Computed values

Formula & Space group & Theory & Result \\
\hline
tetragonal Zr$_{2}$Si$_{2}$TeSe & P4mm, tetragonal & sX-LDA & DOS within ~0.2 eV of E$_{F}$ 0.072 states/eV per atom \\
rhombohedral Pt$_{4}$Ru & R$\bar{3}$m, rhombohedral & HSE06 & lowest q = 0 optical phonon frequency ν$_{opt}$ (minus sign if imaginary) 41.68 cm-1 \\
orthorhombic Al$_{3}$In$_{2}$As$_{5}$ & Imm2, orthorhombic & HSE06 & computed electronic band gap 1.75 eV \\
triclinic Zn$_{4}$Cd$_{2}$Se$_{4}$STe & P1, triclinic & PET-MAD-S 1.6 (machine-learned potential) & V/N 25.0 Å³ per atom \\